Calculated properties

compound & space group & functional & calculated band-gap energy [eV] \\
\hline
ScSbS3 & Pnma & evGW0 & 2.5 \\
AgMo6Te6 & C2/m & r2SCAN+D4 & 0.0 \\
CsIn2GaTh3Te3 & Immm & HSE06 hybrid DFT & 0.0 \\
RhPdAl2 & R-3m & r2SCAN meta-GGA & 0.0 \\
SnGe2O6 & P42/mnm & HSE06 hybrid DFT & 3.3 \\
AgTaS3 & Cmcm & HSE06 hybrid DFT & 0.4 \\
CuHg3Br7 & R-3 & HSE06 hybrid DFT & 1.8 \\
Pt2SnTe3 & C2/m & r2SCAN meta-GGA & 0.0 \\